Simulation summary

Si$_{Hf}$ (site 2 of 2) in orthorhombic ordered Hf$_{0.75}$Zr$_{0.25}$O$_2$ (No. 25) (substituted fraction x = 1/6) was studied in SevenNet-0 (machine-learned potential), where its energy of substitution equals 2.9 eV.
Bi$_{Sn}$ in hexagonal MoSnS$_4$ (No. 187) (-2% biaxial strain in the (0001) plane, 1/4 doping) was studied in vdW-DF-cx (remark: doubtful: it includes the strain energy of another functional's geometry), where its energy of substitution equals 1.4 eV.
Within DFT (PBE), Se$_{As}$ in rhombohedral ordered In$_{0.5}$Al$_{0.5}$As$_{0.5}$Sb$_{0.5}$ (No. 160) (substituted fraction x = 1/7) (remark: doubtful: it includes the strain energy of another functional's geometry) is found to have an energy of substitution of 0.2 eV.
Cu$_{Pd}$ in cubic SnPd$_2$Li (No. 225) (substituted fraction x = 1/16) was studied in AM05 (remark: doubtful: it includes the strain energy of another functional's geometry), where its energy of substitution equals 1.0 eV.